Computed values

crystal & space group & system & method & electronic density of states near the Fermi level (within about 0.4 eV) [states/eV per atom] \\
\hline
Pd$_{6}$AlSn$_{2}$ & P$\bar{6}$2m, No. 189 & Zn-for-Sn substitution, doped with 25% zinc & DFT-PBEsol & 0.417 \\